Computed values

[r2SCAN with HSE06's shift] amorphous Si81H19 at 2.246 g/cm³ (remark: a learned potential made the glass; this method failed a lab check: refractive index): real part of the refractive index at 633 nm = 3.984